{"compound": "monoclinic hafnium dioxide", "space_group": "P21/c, no. 14", "system": "Zr dopant on a Hf site complexed with an Y dopant on a Hf site, charge +1, spin 1, about C1 symmetry, nucleus: Zr with 7 O at 2.00 to 2.27 Å, part of the defect, 3.65 Å from the atom with the most spin", "method": "PBEsol on HSE06 geometries", "remark": "the isotropic part lacks core polarization", "axial hyperfine parameter b of ⁹¹Zr (defined by A∥ = a + 2b) [MHz]": -0.05}